Crystal	Space group	Functional	Maximum absolute local magnetic moment on Mn (atomic-sphere integration) [μ_B]
Mn$_3$F$_8$·12H$_2$O	P-1	HSE	4.26
MgMn5O8	I-4m2	HSE	4.04